DFT results

With BEEF-vdW, we obtain for rock-salt GaN (space group Fm-3m) (+2% uniaxial strain along [001]) an E(ε) − E(0) of 2.264 meV atom⁻¹ and a uniaxial stress (tension positive) of 3.696 GPa.
With BLYP, we obtain for Cu₂ZnSiS₂Se₂ (space group Fmm2, no. 42) (ε_biax = -2% in the (001) plane) an E(ε) − E(0) of 4.732 meV atom⁻¹ and a mean biaxial stress (tension positive) of -1.752 GPa.
With CHGNet 0.3.0 (machine-learned potential), we obtain for cubic CsCaBr₃ (uniaxial strain ε = -0.5% along [001]) an E(ε) − E(0) of 0.100 meV atom⁻¹ and a uniaxial stress (tension positive) of -0.166 GPa.
Calculations on CsClF6 (space group R-3m) (+1% uniaxial strain along [11-20]) with DFT (PBEsol) yield an E(ε) − E(0) of 0.059 meV atom⁻¹ and a uniaxial stress (tension positive) of 0.099 GPa.
Calculations on Cd2Zn3O5 (space group Cm) (+2.4% uniaxial strain along [100]) with DFT (PBEsol) yield an E(ε) − E(0) of 2.743 meV atom⁻¹ and a uniaxial stress (tension positive) of 2.805 GPa.
Calculations on ordered AgGaSe₀.₅S₀.₅Te (space group C2, no. 5) (ε_biax = -0.5% in the (001) plane) with r2SCAN meta-GGA yield an E(ε) − E(0) of 0.306 meV atom⁻¹ and a mean biaxial stress (tension positive) of -0.365 GPa.
Calculations on MgZn₅S₂Se₄ (space group Cm, no. 8) (uniaxial strain ε = -1.5% along [001]) with MACE-MPA-0 (machine-learned potential) yield an E(ε) − E(0) of 1.488 meV atom⁻¹ and a uniaxial stress (tension positive) of -1.373 GPa.
With DFT (PBEsol), we obtain for CaGe2O5 (space group P-1) (+1% biaxial strain in the (100) plane) an E(ε) − E(0) of 1.987 meV atom⁻¹ and a mean biaxial stress (tension positive) of 2.767 GPa.